Computed values

InAs$_{0.4375}$P$_{0.5625}$/In$_{0.625}$Ga$_{0.375}$P heterostructure grown on InP(001) by HSE06 with spin–orbit coupling -> ΔE$_{c}$ (second layer relative to the first layer) 0.306 eV, ΔE$_{v}$ (first layer relative to the second layer) 0.131 eV, theoretical bandgap of the first layer 0.896 eV, theoretical bandgap of the second layer 1.33 eV
film of Lu$_{3}$Si$_{5}$ on SiGe(001) by DFT (r2SCAN) -> interface energy E$_{int}$ 0.827 J/m^2
ζ-Fe2N-type W$_{2}$C(010)/layered LiNbO$_{2}$(0001) by r²SCAN+rVV10 -> shortest nearest-neighbour distance across the interface 2.08 Å, interface dipole potential 2.75 eV
tetragonal FeNi(100)/orthorhombic MoO$_{3}$(100) by r²SCAN+rVV10 -> shortest nearest-neighbour distance across the interface 1.89 Å, interface dipole potential -2.60 eV
In$_{0.25}$Ga$_{0.75}$As$_{0.6875}$Sb$_{0.3125}$/In$_{0.0625}$Al$_{0.625}$Ga$_{0.3125}$As$_{0.4375}$Sb$_{0.5625}$ heterostructure grown on InP(001) by HSE06 with spin–orbit coupling -> ΔE$_{c}$ (second layer relative to the first layer) 0.769 eV, ΔE$_{v}$ (first layer relative to the second layer) 0.127 eV, theoretical bandgap of the first layer 0.550 eV, theoretical bandgap of the second layer 1.45 eV
face-centered cubic Pd(111)/cubic BeSe(111)A Schottky contact by r²SCAN+rVV10 with HSE06 band edges (remark: this method failed a lab check: a barrier's change between two metals on one substrate) -> Φ$_{Bn}$ 1.99 eV, Φ$_{Bp}$ 1.34 eV
rhombohedral perovskite LaCuO$_{3}$(10$\bar{1}$4)/cubic AlP(110) Schottky contact by r²SCAN+rVV10 with HSE06 band edges (remark: this method failed a lab check: a barrier's change between two metals on one substrate) -> Φ$_{Bn}$ 0.960 eV, Φ$_{Bp}$ 1.31 eV
orthorhombic perovskite BaTiO$_{3}$(010) with a rhombohedral NaTlO$_{2}$(10$\bar{1}$4) overlayer by r²SCAN+rVV10 with HSE06 band edges -> ΔE$_{v}$ (film relative to the substrate) -0.457 eV, ΔE$_{c}$ (film relative to the substrate) -2.15 eV